DFT results

According to PET-MAD, on structures that it relaxed and DFT didn't, the (110) surface of Mo6Fe3NiN2 in P21 (remark: on the FeNi side of (110), N next to Fe and Mo, H to Mo) has a MLIP activation barrier Ea for dissociation of adsorbed NH₃ at MLIP-optimized geometries of 0.82 eV and a transition-state energy for NH₃ dissociation (MLIP energies and geometries) of -0.523 eV.
According to PET-MAD, on structures that it relaxed and DFT didn't, the (0001) surface of CaYNi2Ge2 in P-3m1 (remark: on the Ca side of (0001), nearest to Ca and Ni) has a MLIP activation barrier Ea for dissociation of adsorbed NH₃ at MLIP-optimized geometries of 0.60 eV, a transition-state energy for NH₃ dissociation (MLIP energies and geometries) of -0.05 eV and a NH₃ dissociation final-state energy EFS (adjacent fragments, ML potential energies and geometries) of -1.65 eV.